DFT results

[r2SCAN on HSE06 geometries] monoclinic hafnium oxide (space group P21/c, #14), Ag_Hf, charge -2, spin 1/2, about C1 symmetry, nucleus: Hf with 7 O at 1.97 to 2.25 Å, 3.82 Å from the atom with the most spin (remark: hardly checked against measurements for such a metal; the isotropic part lacks core polarization): ¹⁷⁷Hf isotropic hyperfine parameter a_iso = 5.69 MHz, ¹⁷⁷Hf dipolar HFC A_dip (A∥ = A_iso + 2A_dip) = 0.96 MHz